Calculated properties

Within r2SCAN+U, monoclinic Ba3VO6B (P21/c, monoclinic) is found to have a largest atomic moment of 1.27 μB, a magnetisation of 0.00 T and a lead of parallel spins over the best other order of -189 meV per magnetic atom. Within DFT (r2SCAN), NdRe2Si2B (P4/mmm) is found to have a shear strain at the peak stress of 25 % and an ideal shear strength of the (001) planes along a of 15.9 GPa.